Simulation summary

CdZn2PBr3 (Pm) was studied in r2SCAN+rVV10 shifted to the HSE06 gap, where its refractive index at 589 nm at 23° to the c axis equals 2.24, its refractive index nb at 589 nm equals 2.26 and its refractive index at 589 nm in a direction 23° from the a axis equals 2.28.

Within DFT-r2SCAN, RhPtSn2 intermetallic (Pmc2_1) is found to have a Rh–Sn nearest-neighbor distance of 2.63 Å and a Pt–Sn nearest-neighbor distance of 2.68 Å.

Within r2SCAN+rVV10, C12H12AgN3O5 (P-1) is found to have an E_f of -0.17 eV/atom.

Sc8CO3S3 (R-3m) was studied in DFT-r2SCAN, where its imaginary part of the interband dielectric function at 3 eV equals 4.2 and its imaginary part of the interband dielectric function at 5 eV equals 5.5.

Hf4GeSi (I422) was studied in DFT-r2SCAN, where its unsigned quadrupole coupling constant (QCC) of Ge equals 54.2 MHz, its frequency of the uppermost Ge NQR line equals 9.03 MHz, its silicon electric field gradient (Vzz) equals 4.79 ×10²¹ V/m² and its EFG asymmetry (Si) equals 0.00.

Within DFT-r2SCAN, the 99Ru Mössbauer spectrum of WMn8Ru3 intermetallic (P3m1) is found to have a mean isomer shift δ with respect to metallic ruthenium of -0.18 mm/s.

Within DFT-r2SCAN, Heusler Rh2MnSn (Fm-3m) is found to have a Fermi-level DOS projected onto Rh 4d orbitals (per eV per Rh atom) of 0.32, a Fermi-level DOS projected onto Mn 3d orbitals (per eV per Mn atom) of 0.099, a Fermi-level DOS projected onto Sn 5s orbitals (per eV per Sn atom) of 0.024 and a Fermi-level DOS projected onto Sn 5p orbitals (per eV per Sn atom) of 0.24.

Within r2SCAN shifted to the HSE06 gap, veszelyite (Cu2Zn(PO4)(OH)3·2H2O) is found to have a refractive index at 589 nm in a direction 45° from the a axis of 1.62, a refractive index nb at 589 nm of 1.64 and a refractive index at 589 nm at 33° to the c axis of 1.68.

copper antimonide (CuSb2) (Pnnm) was studied in DFT-r2SCAN, where its occupation n_3d per Cu atom equals 9.7, its copper 3d band centre (filled states only, Fermi level at zero) equals -3.79 eV, its occupation n_5s per Sb atom equals 1.8, its antimony 5s band centre (filled states only, Fermi level at zero) equals -9.23 eV, its occupation n_5p per Sb atom equals 3.4 and its antimony 5p band centre (filled states only, Fermi level at zero) equals -3.15 eV.

Within DFT-r2SCAN, La5Au3 intermetallic (C2/m) is found to have a La–Au nearest-neighbor distance of 2.97 Å.

Within DFT-r2SCAN, monazite-type LaAsO4 (P2_1/c) is found to have an electron DOS effective mass of 0.57 mₑ, a NC (300 K) of 1.1e+19 cm⁻³, an energy offset of the second conduction band from the first of 0.29 eV, a hole mass of 4.0 mₑ, an effective hole mass for density of states calculations of 4.1 mₑ and a NV (300 K) of 2.1e+20 cm⁻³.

NaLaIn2Cl6 (R3) was studied in r2SCAN+rVV10, where its mean Bader charge on sodium atoms equals 0.89 e, its mean Bader charge on lanthanum atoms equals 2.11 e, its mean Bader charge on indium atoms equals 0.81 e and its mean Bader charge on chlorine atoms equals -0.77 e.

Within DFT-r2SCAN, BaPtIn2 intermetallic (Cmcm) is found to have an occupation n_5p per Ba atom of 5.9, a barium 5p band centre (filled states only, Fermi level at zero) of -13.93 eV, an occupation n_5d per Pt atom of 9.1, a platinum 5d band centre (filled states only, Fermi level at zero) of -3.20 eV, an occupation n_5s per In atom of 1.3 and an indium 5s band centre (filled states only, Fermi level at zero) of -5.54 eV.

PdAl2 intermetallic (I4/mmm) was studied in DFT-r2SCAN, where its R(450 nm) equals 56 %, its R(550 nm) equals 51 %, its R(633 nm) equals 56 % and its R(650 nm) equals 58 %.

Within r2SCAN+rVV10, Y6Bi2AsTe3 (C2/m) is found to have a shear modulus G of 38.6 GPa, a Young modulus of 96.5 GPa, a Poisson's ratio σ of 0.25, a D_calc of 6.72 g/cm^3, an inverse volume compressibility of 64.5 GPa and an elastic anisotropy (universal index) of 1.2.

WNiPt2 intermetallic (Pmmm) was studied in DFT-r2SCAN, where its occupation n_5d per W atom equals 4.9, its tungsten 5d band centre (filled states only, Fermi level at zero) equals -3.60 eV, its occupation n_3d per Ni atom equals 8.9, its nickel 3d band centre (filled states only, Fermi level at zero) equals -1.57 eV, its occupation n_5d per Pt atom equals 8.8 and its platinum 5d band centre (filled states only, Fermi level at zero) equals -4.49 eV.

Within r2SCAN+rVV10, Rb3CrNp2S6 (C2/m) is found to have a volume of 26.3 Å³/atom.

Within DFT-r2SCAN, Li4TeO5 (P-1) is found to have a m*h (13° off [110]) of 2.2 mₑ, a m*h (5° off [101]) of 4.2 mₑ and a m*h (29° off [011]) of 10 mₑ.

MoNi12In3 (P4/mmm) was studied in DFT-r2SCAN, where its saturation magnetization equals 0.066 T and its spin polarization of the density of states at the Fermi level equals -52 %.

Rh3Pt8Cu2 intermetallic (P-1) was studied in DFT-r2SCAN, where its total magnetic moment per atom equals 0.00 μB/atom.

La2Pd5Ga4 intermetallic (Fmmm) was studied in DFT-r2SCAN, where its real part of the dielectric constant at a wavelength of 633 nm equals -3.8 and its imaginary permittivity ε″ at 633 nm equals 13.

BaNiRhCu (R3m) was studied in DFT-r2SCAN, where its shear modulus G equals 28.2 GPa, its Young modulus equals 75.4 GPa, its Poisson's ratio σ equals 0.34, its D_calc equals 7.19 g/cm^3, its inverse volume compressibility equals 74.2 GPa and its elastic anisotropy (universal index) equals 6.3.

Mg2Pt3Zn (P-3m1) was studied in DFT-r2SCAN, where its imaginary part of the interband dielectric function at 0.5 eV equals 41, its imaginary part of the interband dielectric function at 0.75 eV equals 23, its imaginary part of the interband dielectric function at 1 eV equals 16, its imaginary part of the interband dielectric function at 1.25 eV equals 15, its imaginary part of the interband dielectric function at 1.5 eV equals 16 and its imaginary part of the interband dielectric function at 2 eV equals 13.

Within r2SCAN+rVV10, copper scandium telluride (Cu2ScTe3) (P2_1/m) is found to have an E_f of -0.61 eV/atom.